DFT results

r2SCAN predicts that orthorhombic ScMnB4 (Pbam) has a shear modulus of 204 GPa and a Young's modulus of 468 GPa.

r2SCAN gives tetragonal Ti3Si (I-4) a bulk modulus of 130 GPa.